DFT results

r2SCAN fit to orders gives MnCr2O5 (No. 15) (transition: Néel) a mean-field Néel temperature by the fit to orders of 278 K, a Curie-Weiss temperature by the fit to orders of -200 K, a magnon bandwidth by the fit to orders of 55 meV and a magnon speed by the fit to orders of 13.8 km/s.
r2SCAN+D4 predicts that PH3Cl2 (R3m) has a density of 1.77 g/cm³ and an energy above competing phases of 10 meV/atom.
r2SCAN+U gives potassium hexafluorocobaltate(III) (No. 87) (remark: the magnetic order is undecided) a net magnetic moment of 0.00 μB/atom.
HSE06, on r2SCAN+rVV10's cells gives Cs4CaCdSe4 (No. 82) a slope of the HSE06 band gap with pressure of 169 meV per GPa and a HSE06 gap's slope with the logarithm of the volume of -4.01 eV.
r2SCAN+U predicts that NaMn2Cl6 (No. 12) has a density of 2.67 g/cm³ and an energy above competing phases of 5 meV/atom.
r2SCANh predicts that Li5AlS4 (No. 11) has a volume of 16.6 Å³/atom.
r2SCAN+rVV10 gives As3SeCl (No. 157) a formation energy of -0.26 eV/atom.
HSE06 hybrid DFT gives Cu2Zn2Al4Te9 (No. 5) a calculated least direct gap of 2.19 eV.
r2SCAN+U+rVV10 predicts that Mn2VF6 (No. 136) has a largest altermagnetic splitting of 0.04 eV, a mean altermagnetic splitting of 0.009 eV and a lead of the best altermagnetic order over the best other of 3.9 meV per magnetic atom.
r2SCAN+rVV10 predicts that CuCdCl4·4H2O (P-1) (remark: the magnetic order is undecided) has a largest atomic moment of 0.66 μB, a magnetisation of 0.00 T and a lead of parallel spins over the best other order of 0.0 meV per magnetic atom.
HSE06 hybrid DFT gives K2MgCrF6 (No. 123) a narrowing of the HSE06 gap on aligning the spins of 0.97 eV and a HSE06 gap with parallel spins of 2.92 eV.
PBEsol+DMFT at 600 K with a fixed double counting gives NbCoPt2 (No. 139) (double counting: fixed, kelvin: 600) a magnetic ions' share of the states at the poorer edge of the gap by DMFT, taken as 0 if there is no gap or a wide band sets it of 0.0 %.
r2SCAN meta-GGA gives Li2MgMn3N3 (No. 11) a volume of 10.8 Å³/atom.
DFT (PBE) predicts that calcium fluoroberyllate (No. 88) has a formation energy of -3.58 eV/atom.
r2SCAN+rVV10 gives MnTcCl6 (No. 146) a volume of 23.7 Å³/atom.
HSE06 hybrid DFT predicts that LuCd2TaO6 (No. 14) has a formation energy of -2.40 eV/atom.